formula & space group & case & theory & remark & result & measured \\
\hline
InAl₃Ga₃P₄Sb₃ & Cm & biaxially strained by +1.5% in the (001) plane & HSE06 hybrid DFT & - & calculated VBM–CBM gap 0.9 eV & - \\
SnC2O4 & C2/c & - & DFT-LDA & - & atomic volume 13 Å³ per atom & - \\
MgY₂SnN₄ & I4̄2m & - & HSE06 hybrid DFT & - & Debye temperature from elastic constants 372.7 K & - \\
Sn₃Si₂Ge & Imm2 & biaxially strained by -0.5% in the (001) plane & HSE06 hybrid DFT & without LO-TO splitting & maximum zone-center phonon frequency (no LO-TO splitting) 394 cm^-1 & - \\
LaAgO₃ & Ama2 & keeping the LaCuO₃ lattice & HSE06 hybrid DFT & doubtful: two programs disagree under PBEsol & calculated VBM–CBM gap 2.9 eV & - \\
Mg₃Nd & Fm3̄m & - & LDA+U & - & near-Fermi-level density of states (DOS, window half-width ≈ 0.2 eV) 1.722 states/eV per atom; average electron speed at the Fermi level 1.490 10⁵ m/s; DOS spin polarization near EF 53.71 %; maximum spin magnetic moment on a single atom 3.643 Bohr magnetons & ordered moment 1.3 μB (DO3, for Nd, 2 K, neutron diffraction) \\
MgWSe₄ & P2/c & - & HSE06 hybrid DFT & - & near-Fermi-level density of states (DOS, window half-width ≈ 0.4 eV) 0.116 states/eV per atom & - \\
Mg₃CdGe₈ & R3̄m & - & MACE-MPA-0 (machine-learned potential) & - & atomic volume 22 Å³ per atom & - \\
MgV₂O₆ & C2/m & biaxially strained by +1.6% in the (001) plane & HSE06 hybrid DFT & doubtful: this method may have relaxed the cell to another structure than the given one & calculated smallest direct gap 4.320 eV & - \\
monoclinic Cu₂SnS₃ & - & at 6 GPa & HISS & - & calculated smallest direct gap 1.537 eV & - \\
GaAlN2 & Cm & - & rev-vdW-DF2 & - & calculated VBM–CBM gap 3.0 eV & - \\
BaSrMgB₂O₆ & Cm & - & MACE-MPA-0 (machine-learned potential) & - & lowest zone-centre optic mode frequency (negative when imaginary) 69.04 cm^-1 & - \\
Ca₂V₂O₇ & P1̄ & +3% strain along [010], no Poisson relaxation & DFT (PBEsol) & - & strain energy per atom 4.752 meV/atom; applied uniaxial stress (σ > 0 for tension) 3.805 GPa & - \\
SnSi₆C & P4̄2m & biaxially strained by +1.2% in the (001) plane & GFN1-xTB (tight binding) & - & atomic volume 20 Å³ per atom & - \\
Ba₂N & P4/nmm & keeping the Ba₂O lattice & optPBE-vdW & - & lowest zone-centre optic mode frequency (negative when imaginary) 34.78 cm^-1 & - \\
N & P6₃/mmc & +1.5% [112̄0] uniaxial strain & BEEF-vdW & - & atomic volume 22 Å³ per atom & - \\